Calculated properties

SrPd₉As₂P₃ (P6₃/mmc, no. 194), compare: mixture
functional: DFT-PBEsol
GGA-PBEsol bandgap Eg: 0.00 eV

WCoB (Pnma), compare: mixture
functional: DFT-PBEsol
GGA-PBEsol bandgap Eg: 0.00 eV

Li₈Ca₃MgF₁₆ (P4/nmm, no. 129), compare: mixture
functional: DFT-PBEsol
GGA-PBEsol bandgap Eg: 6.30 eV

BaHF (P4/nmm), compare: mixture
functional: DFT-PBEsol
GGA-PBEsol bandgap Eg: 2.96 eV

LaNiAl₄ (Cmcm, no. 63), compare: mixture
functional: DFT-PBEsol
GGA-PBEsol bandgap Eg: 0.00 eV